Simulation summary

## Al3PAsSb (space group C2221, no. 20)
MACE-MPA-0 (machine-learned potential) results
lowest zone-center optical phonon frequency (negative if imaginary): 78.43 cm^-1

## Cr-Ru-Al compound CrRu5Al4 (space group P4/mmm, no. 123), (110) slab, 4.2 Å film
PBEsol results
maximum spin magnetic moment on a single atom: 0.474 μ_B